Task: estimate the hybrid DFT (HSE06) result for Zn3MgS2Te2 (Pm).
Answer: calculated bandgap 1.68 eV

Task: estimate the DFT (r2SCAN) result for neutral Sn on the In site (site 1 of 2) in SnIn2Ba5 (Fmmm) (32-atom simulation cell).
Answer: largest atomic shift in the host crystal 0.057 angstrom

Task: estimate the hybrid DFT (HSE06) result for a Nb dopant on a Zr site in Ni4ZrP2 (P4_2/mnm) (substituted fraction x = 1/4).
Answer: energy of substitution 1.29 eV

Task: estimate the WC result for neutral interstitial Hg in Hg2Cd5Se7 (P1) (relative to the pure elements, supercell of 28 atoms) (remark: doubtful: it includes the strain energy of another functional's geometry).
Answer: formation energy 1.70 eV

Q: What does DFT-PBEsol give for the (001) face of InMgBr3 (Pnma) (7.6-Å-thick slab)?
A: The CBM depth below vacuum is 2.96 eV.

Q: What does DFT (r2SCAN) give for Au4GeSb3 (Pm-3m)?
A: The cell length a is 5.635 angstrom, the D_calc is 11.38 g cm⁻³, the nearest-neighbor distance averaged over all atoms is 2.817 angstrom and the mean separation ⟨d⟩ between gold and its 6 closest neighbors is 2.817 angstrom.

Q: What does SevenNet-0 (machine-learned potential) give for a Hf dopant on a Nb site in Ni4RhNb (F-43m) (substituted fraction x = 1/4)?
A: The energy of substitution is -1.34 eV.

Task: estimate the BEEF-vdW result for MnVS4 (P-1).
Answer: calculated bandgap 0.00 eV

Q: What does r2SCAN+SOC give for Ca2PtAu (P4/mmm) (remark: doubtful)?
A: The D(E) averaged from about 0.2 eV below to about 0.2 eV above E_F is 0.430 states/eV per atom.

Task: estimate the hybrid DFT (HSE06) result for the (101) face of SnBa4P (P4/mmm) (4.6-Å-thick slab) (remark: doubtful: it includes the strain energy of another functional's geometry).
Answer: surface energy σ 0.34 J/m2

Task: estimate the PBEsol+DMFT result for a (110) film of Al2FeMn (approximately 8 Å thick, with Ru on the outermost Fe sites).
Answer: largest long-lived d-shell local moment in the paramagnetic state 2.998 μ_B and largest equal-time local magnetic moment of any d shell 3.246 μ_B

Task: estimate the DFT-PBEsol result for a Sn dopant on a Ga site in GaCu2RuSc4 (R-3m) (substituted fraction x = 1/4).
Answer: D(E) averaged from about 0.4 eV below to about 0.4 eV above E_F 0.611 states/eV per atom

Q: What does DFT-PBEsol give for W substituting for Ti (13-fold site) in ZrTi3Ru2 (P4/mmm) (1 in 12)?
A: The energy of substitution is 0.94 eV.

Task: estimate the r2SCAN+D3(BJ) result for UO2Br (Cmcm).
Answer: largest on-site spin moment 0.861 μ_B

Task: estimate the DFT-PBEsol result for GaAlLa2O6 (P2_1/c).
Answer: Voigt–Reuss–Hill shear modulus 83.77 GPa, VRH Young's modulus 217.9 GPa, largest normal-mode wavenumber at the simulation cell's Brillouin-zone center 727.3 cm^-1, energy relative to the composition-weighted average of LaGaO3 and LaAlO3 in their Pnma forms 5.216 meV per atom, Poisson's ratio (Voigt–Reuss–Hill average) 0.300 and longitudinal sound speed in the polycrystalline material 6.500 km/s

Q: What does MACE-MPA-0 (machine-learned potential) give for a neutral missing Hf atom in AgZr4Hf (P4/mmm) (relative to the pure elements, supercell of 24 atoms)?
A: The formation energy is 2.10 eV.

Task: estimate the HISS+SOC result for the (001) face of RbSb2Se4 (P-1) (9.3-Å-thick slab).
Answer: CBM depth below vacuum 3.21 eV

Q: What does BEEF-vdW give for a Bi dopant on a Se site (next to 3 Ta) in MoTaS3Se (P3m1) (substituted fraction x = 1/6)?
A: The D(E) averaged from about 0.4 eV below to about 0.4 eV above E_F is 0.348 states/eV per atom.

Task: estimate the HISS result for a (010) film of AgCaGe2 (about 8 Å thick, orientation given in the ordered crystal's axes, with cadmium in place of the outermost silver) (remark: doubtful: the k-mesh, or the interpolation on it, may be too coarse).
Answer: WF 4.01 eV

Task: estimate the DFT-PBEsol result for an As dopant on a Ga site in GaMnGe (P4/nmm) (substituted fraction x = 1/8).
Answer: D(E) averaged from about 0.4 eV below to about 0.4 eV above E_F 0.609 states/eV per atom, spin polarization near the Fermi level -45.15 %, cell spin magnetic moment 10.56 μ_B and largest on-site spin moment 1.634 μ_B

Task: estimate the OFR2 result for the (101) face of ZnIr3V2 (P4/mmm) (10.7-Å-thick slab).
Answer: D(E) averaged from about 0.2 eV below to about 0.2 eV above E_F 0.801 states/eV per atom

Q: What does mBEEF give for FeMnNi2 (P4/mmm)?
A: The net magnetization is 1.89 μB per atom.

Q: What does DFT (r2SCAN) give for the (11-20) face of GaPd2Ba (R-3m) (13.1-Å-thick slab)?
A: The surface energy σ is 0.86 J/m2.

Task: estimate the DFT-PBEsol result for the (10-10) face of Al2Ti (P6_3/mmc) (8.8-Å-thick slab).
Answer: WF 4.13 eV